Simulation summary

With r²SCAN+rVV10, we obtain for one Ru adatom on surface-alloyed W(110) (top-layer atomic ratio Ru:W = 1:3) (remark: the added element's arrangement is assumed) a closest W separation at the diffusion saddle point (lowest-barrier hop) of 2.30 Å, a z_TS − z_top(clean) for the lowest-barrier hop of 1.83 Å, an atoms-in-molecules (AIM) charge at the saddle point of the minimum-barrier hop of -0.48 e and an absolute value of the Hirshfeld-projected spin moment on the adatom, easiest-hop TS of 0.57 Bohr magnetons.